formula & symmetry & case & theory & remark & result \\
\hline
C7F5N & Pc & - & HSE06+D3 & - & theoretical energy gap 4.9 eV \\
Cr3Au5 & Cmmm & at 6 GPa & DFT (PBEsol) & not the ground state & DOS within ~0.2 eV of E$_F$ 0.873 states/eV per atom; spin polarization near E$_F$ 39.92 %; maximum local spin moment 3.577 Bohr magnetons \\